Computed values

Q: What does LAK on r²SCAN geometries give for an In atom (neighbours O at 2.08, 2.09, 2.12, 2.28 and 2.38 Å; nearest metal In at 3.29 Å; 4.12 Å from the defect) at an O vacancy (charge +1; the missing O was bonded to 4 In; nearest metals In at 1.9 Å, In at 2.2 Å, In at 2.3 Å, In at 2.6 Å and In at 3.6 Å) in In$_2$O$_3$ (amorphous) (remark: not checked against measurements; a learned potential made the glass; it may ionize in a larger cell; the isotropic part lacks core polarization; this form is never the stable one in HSE06)?
A: The isotropic ¹¹⁵In hyperfine coupling is 161 MHz, the principal ¹¹⁵In hyperfine value (smallest in size) is 160 MHz, the principal ¹¹⁵In hyperfine value (middle in size) is 161 MHz and the principal ¹¹⁵In hyperfine value (largest in size) is 162 MHz.

Task: estimate the r2SCAN result for an In atom (neighbours O at 2.04, 2.07, 2.11, 2.15 and 2.20 Å; nearest metal Ga at 3.19 Å; 4.93 Å from the defect) at an O vacancy holding one H (charge 0; as H on metal; the missing O was bonded to 2 Ga and 1 Zn; nearest metals Zn at 1.8 Å, Ga at 1.9 Å, Ga at 1.9 Å, Zn at 3.2 Å and In at 3.3 Å) in InGaZnO$_4$ (amorphous) (remark: not checked against measurements; a learned potential made the glass; it may ionize in a larger cell; this method's Ga and In couplings were 30 to 70% too small in two measured radicals; the isotropic part lacks core polarization; this form is never the stable one in HSE06).
Answer: isotropic ¹¹⁵In hyperfine coupling 101 MHz, principal ¹¹⁵In hyperfine value (smallest in size) 98.0 MHz, principal ¹¹⁵In hyperfine value (middle in size) 99.0 MHz and principal ¹¹⁵In hyperfine value (largest in size) 105 MHz

Task: estimate the LAK on r²SCAN geometries result for an In atom (neighbours O at 2.07, 2.15, 2.16, 2.20 and 2.23 Å; nearest metal Zn at 3.23 Å; 4.2 Å from the defect) at interstitial H (charge 0; as H on metal; nearest metals Zn at 1.7 Å, In at 1.9 Å, In at 2.8 Å, Zn at 2.9 Å and Zn at 3.0 Å) in amorphous InGaZnO_x (In/Ga/Zn molar ratio 3/1/2) (remark: a learned potential made the glass; the structure isn't a minimum in HSE06; the isotropic part lacks core polarization; this form is never the stable one in HSE06).
Answer: isotropic ¹¹⁵In hyperfine coupling -102 MHz, principal ¹¹⁵In hyperfine value (smallest in size) -99.0 MHz, principal ¹¹⁵In hyperfine value (middle in size) -102 MHz and principal ¹¹⁵In hyperfine value (largest in size) -105 MHz

Q: What does r2SCAN give for an In atom (neighbours O at 2.05, 2.09, 2.10, 2.15 and 2.32 Å; nearest metal In at 3.20 Å; 4.94 Å from the defect) at an O vacancy (charge +1; the missing O was bonded to 2 Ga and 1 Zn; nearest metals Ga at 1.8 Å, Ga at 1.8 Å, Zn at 2.1 Å, Ga at 2.9 Å and Zn at 3.5 Å) in amorphous In-Ga-Zn oxide (In:Ga:Zn = 1:3:2) (remark: not checked against measurements; a learned potential made the glass; this method's Ga and In couplings were 30 to 70% too small in two measured radicals; the isotropic part lacks core polarization; this form is never the stable one in HSE06)?
A: The isotropic ¹¹⁵In hyperfine coupling is 25.2 MHz, the principal ¹¹⁵In hyperfine value (smallest in size) is 23.9 MHz, the principal ¹¹⁵In hyperfine value (middle in size) is 24.1 MHz and the principal ¹¹⁵In hyperfine value (largest in size) is 27.6 MHz.

Task: estimate the HSE06 on r²SCAN geometries result for an In atom (neighbours O at 2.06, 2.11, 2.12, 2.15 and 2.20 Å; nearest metal In at 3.13 Å; 2.78 Å from the defect) at interstitial H (charge 0; as H on metal; nearest metals Zn at 1.7 Å, Zn at 2.4 Å, In at 2.8 Å, In at 3.1 Å and Zn at 3.2 Å) in amorphous In-Zn oxide (In:Zn = 2:1) (remark: a learned potential made the glass; the structure isn't a minimum in HSE06; this method's Ga and In couplings were 30 to 70% too small in two measured radicals; the isotropic part lacks core polarization; this form is never the stable one in HSE06).
Answer: isotropic ¹¹⁵In hyperfine coupling -41.4 MHz, principal ¹¹⁵In hyperfine value (smallest in size) -40.4 MHz, principal ¹¹⁵In hyperfine value (middle in size) -41.6 MHz and principal ¹¹⁵In hyperfine value (largest in size) -42.2 MHz

Q: What does r2SCAN give for an In atom (neighbours O at 2.07, 2.15, 2.17, 2.20, 2.28 and 2.30 Å; nearest metal Zn at 2.90 Å; 3.91 Å from the defect) at interstitial H (charge 0; as H on metal; nearest metals Zn at 1.6 Å, Zn at 1.8 Å, Zn at 2.4 Å, Zn at 3.2 Å and Zn at 3.3 Å) in amorphous InGaZnO_x (In/Ga/Zn molar ratio 5/1/6) (remark: a learned potential made the glass; the structure isn't a minimum in HSE06; this method's Ga and In couplings were 30 to 70% too small in two measured radicals; the isotropic part lacks core polarization; this form is never the stable one in HSE06)?
A: The isotropic ¹¹⁵In hyperfine coupling is -39.9 MHz, the principal ¹¹⁵In hyperfine value (smallest in size) is -39.5 MHz, the principal ¹¹⁵In hyperfine value (middle in size) is -39.9 MHz and the principal ¹¹⁵In hyperfine value (largest in size) is -40.3 MHz.

Q: What does LAK on r²SCAN geometries give for an In atom (neighbours O at 2.05, 2.09, 2.21, 2.23 and 2.35 Å; nearest metal Ga at 2.97 Å; 5.24 Å from the defect) at an O vacancy holding one H (charge 0; as H on metal; the missing O was bonded to 1 In, 2 Ga and 1 Zn; nearest metals Ga at 1.7 Å, In at 1.8 Å, Ga at 2.1 Å, Zn at 2.6 Å and Zn at 3.6 Å) in amorphous InGaZnO_x (In/Ga/Zn molar ratio 1/2/1) (remark: not checked against measurements; a learned potential made the glass; the isotropic part lacks core polarization; this form is never the stable one in HSE06)?
A: The isotropic ¹¹⁵In hyperfine coupling is 138 MHz, the principal ¹¹⁵In hyperfine value (smallest in size) is 135 MHz, the principal ¹¹⁵In hyperfine value (middle in size) is 135 MHz and the principal ¹¹⁵In hyperfine value (largest in size) is 144 MHz.

Task: estimate the HSE06 on r²SCAN geometries result for an In atom (neighbours O at 2.06, 2.13, 2.14, 2.19, 2.26 and 2.53 Å; nearest metal Ga at 3.07 Å; 4.97 Å from the defect) at an O vacancy holding one H (charge 0; as H on metal; the missing O was bonded to 2 In and 2 Ga; nearest metals In at 1.7 Å, Zn at 1.8 Å, Ga at 2.2 Å, Ga at 3.2 Å and Ga at 3.6 Å) in amorphous InGaZnO_x (In/Ga/Zn molar ratio 2/3/1) (remark: not checked against measurements; a learned potential made the glass; it may ionize in a larger cell; this method's Ga and In couplings were 30 to 70% too small in two measured radicals; the isotropic part lacks core polarization; this form is never the stable one in HSE06).
Answer: isotropic ¹¹⁵In hyperfine coupling 94.0 MHz, principal ¹¹⁵In hyperfine value (smallest in size) 92.0 MHz, principal ¹¹⁵In hyperfine value (middle in size) 92.0 MHz and principal ¹¹⁵In hyperfine value (largest in size) 97.0 MHz

Q: What does HSE06 on r²SCAN geometries give for an In atom (neighbours O at 2.02, 2.10, 2.11, 2.20 and 2.27 Å; nearest metal Ga at 3.17 Å; 5.28 Å from the defect) at an O vacancy (charge +1; the missing O was bonded to 1 In and 2 Ga; nearest metals Ga at 2.1 Å, Ga at 2.5 Å, In at 2.6 Å, In at 3.3 Å and Ga at 3.3 Å) in indium gallium oxide (amorphous, 2 In per 1 Ga) (remark: not checked against measurements; a learned potential made the glass; it may ionize in a larger cell; this method's Ga and In couplings were 30 to 70% too small in two measured radicals; the isotropic part lacks core polarization; this form is never the stable one in HSE06)?
A: The isotropic ¹¹⁵In hyperfine coupling is 229 MHz, the principal ¹¹⁵In hyperfine value (smallest in size) is 227 MHz, the principal ¹¹⁵In hyperfine value (middle in size) is 227 MHz and the principal ¹¹⁵In hyperfine value (largest in size) is 235 MHz.

Task: estimate the r2SCAN result for an In atom (neighbours O at 2.08, 2.16, 2.18, 2.21, 2.28 and 2.31 Å; nearest metal Zn at 3.04 Å; 4.99 Å from the defect) at an O vacancy (charge +1; the missing O was bonded to 4 Zn; nearest metals Zn at 1.9 Å, Zn at 1.9 Å, Zn at 2.0 Å, Zn at 2.4 Å and Zn at 3.4 Å) in indium zinc oxide (amorphous, 1 In per 2 Zn) (remark: not checked against measurements; a learned potential made the glass; it may ionize in a larger cell; this method's Ga and In couplings were 30 to 70% too small in two measured radicals; the isotropic part lacks core polarization; this form is never the stable one in HSE06).
Answer: isotropic ¹¹⁵In hyperfine coupling 81.9 MHz, principal ¹¹⁵In hyperfine value (smallest in size) 80.5 MHz, principal ¹¹⁵In hyperfine value (middle in size) 80.6 MHz and principal ¹¹⁵In hyperfine value (largest in size) 84.6 MHz

Task: estimate the HSE06 on r²SCAN geometries result for an In atom (neighbours O at 2.16, 2.18, 2.19, 2.20, 2.24 and 2.45 Å; nearest metal Zn at 2.96 Å; 4.02 Å from the defect) at an O vacancy (charge +1; the missing O was bonded to 1 In and 3 Zn; nearest metals Zn at 1.6 Å, In at 2.1 Å, Zn at 2.1 Å, Zn at 2.5 Å and Zn at 3.1 Å) in indium zinc oxide (amorphous, 1 In per 3 Zn) (remark: not checked against measurements; a learned potential made the glass; it may ionize in a larger cell; this method's Ga and In couplings were 30 to 70% too small in two measured radicals; the isotropic part lacks core polarization; this form is never the stable one in HSE06).
Answer: isotropic ¹¹⁵In hyperfine coupling 108 MHz, principal ¹¹⁵In hyperfine value (smallest in size) 107 MHz, principal ¹¹⁵In hyperfine value (middle in size) 108 MHz and principal ¹¹⁵In hyperfine value (largest in size) 109 MHz

Q: What does r2SCAN give for an In atom (neighbours O at 2.03, 2.16, 2.18 and 2.27 Å; nearest metal Zn at 2.80 Å; 1.98 Å from the defect) with the most spin in its sphere at an O vacancy (charge +1; the missing O was bonded to 1 In and 2 Zn; nearest metals Zn at 1.5 Å, In at 2.0 Å, Zn at 2.6 Å, Zn at 3.3 Å and Zn at 3.4 Å) in amorphous InGaZnO_x (In/Ga/Zn molar ratio 2/1/3) (remark: not checked against measurements; a learned potential made the glass; it may ionize in a larger cell; this method's Ga and In couplings were 30 to 70% too small in two measured radicals; the isotropic part lacks core polarization; this form is never the stable one in HSE06)?
A: The isotropic ¹¹⁵In hyperfine coupling is 2050 MHz, the principal ¹¹⁵In hyperfine value (smallest in size) is 1993 MHz, the principal ¹¹⁵In hyperfine value (middle in size) is 2000 MHz and the principal ¹¹⁵In hyperfine value (largest in size) is 2158 MHz.

Q: What does HSE06 on r²SCAN geometries give for an In atom (neighbours O at 2.08, 2.12, 2.15 and 2.28 Å; nearest metal Ga at 3.06 Å; 1.82 Å from the defect) with the most spin in its sphere at an O vacancy (charge +1; the missing O was bonded to 3 In; nearest metals In at 1.8 Å, In at 2.1 Å, In at 2.3 Å, In at 3.1 Å and Ga at 3.3 Å) in amorphous InGaZnO_x (In/Ga/Zn molar ratio 2/1/1) (remark: not checked against measurements; a learned potential made the glass; it may ionize in a larger cell; this method's Ga and In couplings were 30 to 70% too small in two measured radicals; the isotropic part lacks core polarization; this form is never the stable one in HSE06)?
A: The isotropic ¹¹⁵In hyperfine coupling is 3475 MHz, the principal ¹¹⁵In hyperfine value (smallest in size) is 3405 MHz, the principal ¹¹⁵In hyperfine value (middle in size) is 3406 MHz and the principal ¹¹⁵In hyperfine value (largest in size) is 3614 MHz.

Q: What does LAK on r²SCAN geometries give for an In atom (neighbours O at 2.14, 2.17, 2.19, 2.19, 2.20 and 2.32 Å; nearest metal Zn at 3.10 Å; 4.38 Å from the defect) at interstitial H (charge 0; as H on metal; nearest metals Zn at 1.7 Å, Zn at 1.9 Å, Zn at 2.5 Å, Zn at 3.1 Å and Zn at 3.1 Å) in indium zinc oxide (amorphous, 1 In per 1 Zn) (remark: a learned potential made the glass; the structure isn't a minimum in HSE06; the isotropic part lacks core polarization; this form is never the stable one in HSE06)?
A: The isotropic ¹¹⁵In hyperfine coupling is -23.9 MHz, the principal ¹¹⁵In hyperfine value (smallest in size) is -22.1 MHz, the principal ¹¹⁵In hyperfine value (middle in size) is -24.7 MHz and the principal ¹¹⁵In hyperfine value (largest in size) is -25.1 MHz.

Task: estimate the r2SCAN result for an In atom (neighbours O at 2.03, 2.04, 2.15 and 2.17 Å; nearest metal In at 3.07 Å; 2.57 Å from the defect) at an O vacancy (charge +1; the missing O was bonded to 2 In and 1 Zn; nearest metals In at 1.6 Å, Zn at 2.1 Å, In at 2.5 Å, In at 2.6 Å and Zn at 2.7 Å) in amorphous In-Zn oxide (In:Zn = 5:1) (remark: not checked against measurements; a learned potential made the glass; it may ionize in a larger cell; this method's Ga and In couplings were 30 to 70% too small in two measured radicals; the isotropic part lacks core polarization; this form is never the stable one in HSE06).
Answer: isotropic ¹¹⁵In hyperfine coupling 387 MHz, principal ¹¹⁵In hyperfine value (smallest in size) 370 MHz, principal ¹¹⁵In hyperfine value (middle in size) 376 MHz and principal ¹¹⁵In hyperfine value (largest in size) 415 MHz

Task: estimate the r2SCAN result for an In atom (neighbours O at 2.12, 2.14, 2.18, 2.19, 2.20 and 2.28 Å; nearest metal In at 3.13 Å; 2.72 Å from the defect) at interstitial H (charge 0; as H on metal; nearest metals Zn at 1.7 Å, In at 2.7 Å, In at 2.7 Å, In at 2.8 Å and In at 3.0 Å) in amorphous InGaZnO_x (In/Ga/Zn molar ratio 4/1/1) (remark: a learned potential made the glass; this method's Ga and In couplings were 30 to 70% too small in two measured radicals; the isotropic part lacks core polarization; this form is never the stable one in HSE06).
Answer: isotropic ¹¹⁵In hyperfine coupling -65.4 MHz, principal ¹¹⁵In hyperfine value (smallest in size) -63.3 MHz, principal ¹¹⁵In hyperfine value (middle in size) -64.9 MHz and principal ¹¹⁵In hyperfine value (largest in size) -67.8 MHz

Q: What does LAK on r²SCAN geometries give for an In atom (neighbours O at 2.07, 2.14, 2.19, 2.23, 2.25 and 2.51 Å; nearest metal Ga at 2.98 Å; 4.07 Å from the defect) at an O vacancy (charge +1; the missing O was bonded to 1 In and 2 Ga; nearest metals Ga at 1.7 Å, Ga at 2.0 Å, In at 2.3 Å, In at 3.5 Å and In at 3.5 Å) in amorphous In-Ga oxide (In:Ga = 1:1) (remark: not checked against measurements; a learned potential made the glass; the isotropic part lacks core polarization; this form is never the stable one in HSE06)?
A: The isotropic ¹¹⁵In hyperfine coupling is 100 MHz, the principal ¹¹⁵In hyperfine value (smallest in size) is 97.0 MHz, the principal ¹¹⁵In hyperfine value (middle in size) is 97.0 MHz and the principal ¹¹⁵In hyperfine value (largest in size) is 107 MHz.

Q: What does r2SCAN give for an In atom (neighbours O at 2.09, 2.10, 2.13, 2.26 and 2.27 Å; nearest metal In at 3.23 Å; 2.27 Å from the defect) at an O vacancy (charge +1; the missing O was bonded to 3 In; nearest metals In at 2.0 Å, In at 2.2 Å, In at 2.3 Å, In at 3.1 Å and In at 3.6 Å) in amorphous In-Ga-Zn oxide (In:Ga:Zn = 10:1:1) (remark: not checked against measurements; a learned potential made the glass; it may ionize in a larger cell; this method's Ga and In couplings were 30 to 70% too small in two measured radicals; the isotropic part lacks core polarization; this form is never the stable one in HSE06)?
A: The isotropic ¹¹⁵In hyperfine coupling is 314 MHz, the principal ¹¹⁵In hyperfine value (smallest in size) is 301 MHz, the principal ¹¹⁵In hyperfine value (middle in size) is 302 MHz and the principal ¹¹⁵In hyperfine value (largest in size) is 339 MHz.

Q: What does r2SCAN give for an In atom (neighbours O at 2.13, 2.18, 2.22, 2.25 and 2.26 Å; H at 2.06 Å; nearest metal Ga at 3.08 Å; 2.06 Å from the defect) at an O vacancy holding one H (charge 0; as H on metal; the missing O was bonded to 2 In and 1 Ga; nearest metals Ga at 1.8 Å, In at 2.2 Å, In at 2.3 Å, Ga at 3.0 Å and Ga at 3.4 Å) in indium gallium oxide (amorphous, 1 In per 2 Ga) (remark: not checked against measurements; a learned potential made the glass; this method's Ga and In couplings were 30 to 70% too small in two measured radicals; the isotropic part lacks core polarization; this form is never the stable one in HSE06)?
A: The isotropic ¹¹⁵In hyperfine coupling is 80.4 MHz, the principal ¹¹⁵In hyperfine value (smallest in size) is 73.3 MHz, the principal ¹¹⁵In hyperfine value (middle in size) is 74.3 MHz and the principal ¹¹⁵In hyperfine value (largest in size) is 93.6 MHz.